* Co₂PtNi₈ in No. 12: MACE-MPA-0 (machine-learned potential) volume 11.4 A^3/atom
* MnFe₅PdNi₃ in No. 99: HSEsol N(E) within ~0.4 eV of E_F 0.396 states/eV per atom, spin polarization ratio near the Fermi energy -45.36 %, maximum spin magnetic moment on a single atom 3.849 μB
* Ni₂AuSn₄ in No. 166: SCAN N(E) within ~0.4 eV of E_F 0.352 states/eV per atom
* Bi2O2Se in C2/c, (001) surface, 11.5 Å film: hybrid DFT (HSE06) IP 6.60 eV; vs measured: Bi2O2Se (I4/mmm): ionisation energy = 5.1 eV (n-type, valence band level)
* ScAg3P2O8 in C2/m: DFT (r2SCAN) (remark: doubtful) m_h* (harmonic average over directions) 4.002 mₑ
* CaCo₄P₂ in No. 136, Y atom occupying a Ca lattice site (YCa), 1 in every 4 substituted: TM (remark: doubtful: it includes the strain energy of another functional's geometry) substitution energy -1.28 eV
* ordered Sn₀.₆Si₀.₂Ge₀.₂ in No. 44: DFT-PBEsol N(E) within ~0.4 eV of E_F 0.104 states/eV per atom, energy relative to the composition-weighted average of Sn₃Si₂ and Sn₃Ge₂ in their Imm2 forms 1.873 meV atom⁻¹
* Cs₂HgF₆ in No. 225, neutral missing F atom (VF), supercell of 36 atoms: DFT-PBEsol N(E) within ~0.4 eV of E_F 0.604 states/eV per atom